PET-MAD (a learned potential) predicts that B migration along the Si¹⁺–Si¹⁺–O path at the Si(110)/SiO2 interface (model A, entry 29, Si–Si bond length 2.38 Å, Si–O–Si bond angle 143°) has a reaction energy of the hop of -0.591 eV and a migration energy barrier of 0.458 eV.
PET-MAD (a learned potential) predicts that the oxygen diffusion hop along Si⁰–Si¹⁺–O in SiO2/Si(111) interface model E (entry 21, d(Si–Si) = 2.38 Å, ∠Si–O–Si = 127°) at strain ε = -1.5% and charge q = +1 has a reaction energy of the hop of 5.27 eV and a migration energy barrier of 5.27 eV.
hybrid DFT (HSE06) gives C hopping along NH(for O)-Si⁴⁺-NH(for O) at a Si(001)/SiO2 interface, model A (around 4: Si-O-Si 126° and 162°) at -3.0% strain a reaction energy of the hop of 1.92 eV and a migration energy barrier of 3.64 eV.
hybrid DFT (HSE06) predicts that B migration along Si³⁺–O–Ga (Ga substituting for Si⁴⁺) at a rough Si(001)/SiO2 interface under +4.4% strain (crossing 28, Si–O–Si angle 163°) has a reaction energy of the hop of -0.0347 eV and a migration energy barrier of 1.57 eV.
PET-MAD (a learned potential) gives aluminum moving along the Si(0)-Si(III)-O linkage at the interface of (110) silicon with SiO2 (total charge +1, model C, entry 9, 2.34 Å Si-Si bond, 134° Si-O-Si angle) a reaction energy of the hop of -0.520 eV and a migration energy barrier of 0.746 eV.
PET-MAD (a learned potential) gives S migration along the Si⁰–Si²⁺–CH2 pathway (CH2 in place of O) at the Si(110)/SiO2 interface (model H, entry 20, Si–Si distance 2.40 Å, Si–O–Si angle 129°) under +3.0% strain a reaction energy of the hop of 1.06 eV and a migration energy barrier of 2.91 eV.
hybrid DFT (HSE06) gives the Bi atom jumping along Si(0)–Si(III)–O in Si(001)/SiO2 interface model A (entry 1, Si–Si = 2.39 Å, Si–O–Si = 118°) at strain ε = -0.5% a reaction energy of the hop of 0.163 eV and a migration energy barrier of 0.613 eV.
PET-MAD (a learned potential) predicts that Si hopping along C(for Si³⁺)-O-Si⁴⁺ at a Si(001)/SiO2 interface, model B (across 1: Si-O-Si 123°) at -3.0% strain has a reaction energy of the hop of 1.65 eV and a migration energy barrier of 2.59 eV.